Calculated properties

Compound & System & Theory & Remark & Computed bandgap energy [eV] \\
\hline
bilayer of GaSe-type Ga2SSe (Se-Ga-Ga-S from the bottom) on HfS2 in AbC AbbA stacking & stacking listed bottom to top, anions in uppercase, layers strained to a common in-plane lattice constant & rev-vdW-DF2 & not checked against measurements & 0.8 \\